First-principles data

| Compound | Case | Method | Remark | Result |
|---|---|---|---|---|
| quartz-type germanium dioxide | nearest-neighbor F_{O}–Hᵢ pair, charge +1, spin 1/2, about C1 symmetry, nucleus: Ge with 3 O at 1.76 to 1.94 Å, part of the defect and with the most spin | DD-PBE0 on HSE06 geometries | this charge is never the stable one | germanium-73 quadrupole coupling constant (QCC) -70.6 MHz; Voronoi spin population of the atom 0.489 electrons |
| baddeleyite (zirconia) | nearest-neighbor Ge_{Zr}–Si_{Zr} pair, charge -1, spin 1/2, about C1 symmetry, nucleus: Ge with 3 O at 1.82 to 1.87 Å, part of the defect and with the most spin | HSE06 | this charge is never the stable one | germanium-73 quadrupole coupling constant (QCC) 34.4 MHz; quadrupolar asymmetry parameter ηQ 0.49; Voronoi spin population of the atom 0.485 electrons; l = 0 projected spin population in the atom's PAW sphere 0.280 electrons; integrated p spin density inside the atomic PAW sphere 0.140 electrons; d-orbital spin population in the atom's PAW sphere -0.001 electrons |